First-principles data

When Au segregated to a substitutional site at the Σ5 (310)[001] STGB in fcc Cu (40-site bicrystal (narrowest width 3.6 Å, GBs 12 Å apart) with one Au per 0.20 nm² of GB, stretched normal to the GB plane at 0 K with the lateral cell vectors frozen) is calculated with DFT (r2SCAN) (remark: not checked against measurements; usually a few % past an instability), the ideal tensile strength (ITS, max. normal stress) is 17.0 GPa.